Computed values

Task: estimate the AM05 result for a neutral Mg-on-Ag antisite in Mg8YAg4 (space group C2/m) (26-atom cell).
Answer: mean density of states in a window of roughly ±0.4 eV centred on E_F 0.492 states/eV per atom

Q: What does PBEsol give for monoclinic YSc3CNS2 (space group C2/m)?
A: The formation enthalpy is -1.70 eV atom⁻¹.

Q: What does LAK give for the Al_Zn defect (site 1 of 3) in triclinic Cd3Zn3S5Se (space group P1) (1 in every 6 substituted) (remark: doubtful: it includes the strain energy of another functional's geometry)?
A: The substitution energy is 1.14 eV.

Task: estimate the AM05 result for the neutral V_Zn defect in tetragonal RuCu3Zn4 (space group P4/mmm) (32-atom supercell).
Answer: mean density of states in a window of roughly ±0.4 eV centred on E_F 0.369 states/eV per atom

Q: What does HSE06 give for Ta substituting for Hf (9-fold site) in Hf3CuGa3 (space group C2/m) (1 in 18)?
A: The substitution energy is 0.84 eV.

Task: estimate the r2SCAN result for the P_O defect (next to 1 Mn and 2 Ti) in monoclinic TiMnO4 (space group P21/c) (1 in every 24 substituted) (remark: doubtful: two programs disagree under PBEsol).
Answer: substitution energy 3.23 eV

Task: estimate the HSE06 result for the neutral V_Si defect in rhombohedral Ca2IrSi (space group R3m) (supercell size: 28 atoms, reference: pure elements) (remark: doubtful: it includes the strain energy of another functional's geometry).
Answer: formation energy 2.22 eV

Task: estimate the GW (G₀W₀@r2SCAN) result for the neutral S_i defect in monoclinic ordered CdS0.6Se0.4 (space group C2) (30-atom supercell).
Answer: calculated maximum gap around the Fermi energy 1.380 eV and calculated electronic gap between occupied and empty levels 1.380 eV